First-principles data

| formula | system | method | remark | result |
|---|---|---|---|---|
| clean Au(111) | ordered monolayer of the amine C4H11N (R-NH2 → RNH2*, R = butyl), Γ = 4.58 molecules nm⁻², 1/cell | rev-vdW-DF2 | not checked against measurements; without the herringbone reconstruction | energy change per molecule on reaction of the gas with the uncoated surface (negative if energy is released) -0.75 eV; reaction energy per unit area relative to the uncoated surface and gas-phase molecules (negative = favorable) -3.4 eV/nm²; bare-substrate work function 5.44 eV |
| bare WC(0001), ending in W | ordered monolayer of the carboxylic acid C19H38O2 (R-COOH → RCOO* + ½ H2, R = octadecyl), Γ = 5.47 molecules nm⁻², 2/cell | BEEF-vdW on rev-vdW-DF2 geometries | not checked against measurements; a carboxylate has bent over, and binds through its carbon too | energy change per molecule on reaction of the gas with the uncoated surface (negative if energy is released) -2.35 eV |
| bare rutile TiO2(110) | ordered monolayer of the phosphonic acid C2H7O3P (R-PO(OH)2 → RPO3H* + H*, R = ethyl, H* on a surface anion), Γ = 3.49 molecules nm⁻², 2/cell | BEEF-vdW on rev-vdW-DF2 geometries | not checked against measurements; sensitive to the slab's thickness; protons moved, so the layer isn't quite the equation's product | energy change per molecule on reaction of the gas with the uncoated surface (negative if energy is released) -1.78 eV |
| hexagonal La2O3, clean (0001) surface | ordered monolayer of the carboxylic acid C11H5F17O2 (R-COOH → RCOO* + H*, R = 1H,1H,2H,2H-perfluorodecyl, H* on a surface anion), Γ = 3.74 molecules nm⁻², 2/cell | optB88-vdW on rev-vdW-DF2 geometries | not checked against measurements; includes a rearrangement of the surface | energy change per molecule on reaction of the gas with the uncoated surface (negative if energy is released) -3.22 eV |